First-principles data

## ScB₂C₂ [I4/mcm, No. 140]
DFT (PBEsol) results
bulk resistivity at room temperature: 19.0 μΩ·cm

## W, uniaxial strain ∥ [111]: +1%, transverse dimensions constant
DFT (PBEsol) results
bulk resistivity at room temperature: 5.3 μΩ·cm
expt.: unstrained W (body-centered cubic, Im-3m): resistivity = 5.5 μΩ cm

## TiNbAlC [P-3m1]
r2SCAN meta-GGA results
bulk resistivity at room temperature: 20.2 μΩ·cm
expt.: TiNbAlC (P63/mmc): resistivity = 78 μΩ cm (300 K)

## PtAu [R-3m]
r2SCAN meta-GGA results
bulk resistivity at room temperature: 4.0 μΩ·cm
expt.: Au0.5Pt0.5 (alloy): resistivity = 43.5 μΩ cm (quenched single-phase solid solution, approximate maximum near 50% Au)

## Ca₄CuZn [P4/mmm, No. 123], keeping the Ca₄AuZn lattice
r2SCAN meta-GGA results
bulk resistivity at room temperature: 21.0 μΩ·cm

## TaZrVN₃ [P3, No. 143]
r2SCAN meta-GGA results
bulk resistivity at room temperature: 60.4 μΩ·cm

## CaYSb [P4/nmm, No. 129]
DFT (PBEsol) results
remark: doubtful
bulk resistivity at room temperature: 138.9 μΩ·cm

## Rh₃Zn [Pm3̄m, No. 221]
r2SCAN meta-GGA results
bulk resistivity at room temperature: 19.5 μΩ·cm

## VNi₆In [P4/mmm, No. 123]
r2SCAN meta-GGA results
remark: doubtful
bulk resistivity at room temperature: 16.2 μΩ·cm

## AgCuZn₂ [Pmm2, No. 25]
DFT (PBEsol) results
bulk resistivity at room temperature: 5.2 μΩ·cm

## W₂PtIr [Amm2, No. 38], keeping the W₂PtAg lattice
DFT (PBEsol) results
bulk resistivity at room temperature: 65.2 μΩ·cm

## WV₂C₂Si [P6₃/mmc, No. 194], keeping the WTi₂C₂Si lattice
DFT (PBEsol) results
remark: doubtful
bulk resistivity at room temperature: 66.9 μΩ·cm

## Ti₄O [Pm3̄m, No. 221]
r2SCAN meta-GGA results
bulk resistivity at room temperature: 28.5 μΩ·cm

## Ta3B4 [Immm]
DFT (PBEsol) results
bulk resistivity at room temperature: 9.0 μΩ·cm

## MgZrPdCu [F4̄3m, No. 216]
DFT (PBEsol) results
bulk resistivity at room temperature: 34.1 μΩ·cm

## HfPtPdZn [I4̄m2, No. 119]
DFT (PBEsol) results
remark: doubtful
bulk resistivity at room temperature: 43.2 μΩ·cm

## Ta₅Mo₃ [Pmm2, No. 25]
r2SCAN meta-GGA results
bulk resistivity at room temperature: 9.8 μΩ·cm

## Zr₃Pt [Pm3̄n, No. 223], keeping the Ti₃Pt lattice
r2SCAN meta-GGA results
bulk resistivity at room temperature: 42.3 μΩ·cm

## Sc2HfRu3Si3 [Amm2]
DFT (PBEsol) results
bulk resistivity at room temperature: 42.6 μΩ·cm

## NaBaTa₂O₆ [P4/mmm, No. 123]
r2SCAN meta-GGA results
bulk resistivity at room temperature: 14.3 μΩ·cm

## TaNbW₂C₂ [Pm, No. 6]
r2SCAN meta-GGA results
bulk resistivity at room temperature: 13.7 μΩ·cm

## Mo₄SnGeC₂ [P6̄m2, No. 187]
DFT (PBEsol) results
bulk resistivity at room temperature: 39.0 μΩ·cm

## ZrHfNb₂N₄ [P3m1, No. 156]
r2SCAN meta-GGA results
bulk resistivity at room temperature: 69.4 μΩ·cm

## Hf₂RuZn [P4/mmm, No. 123]
DFT (PBEsol) results
bulk resistivity at room temperature: 25.1 μΩ·cm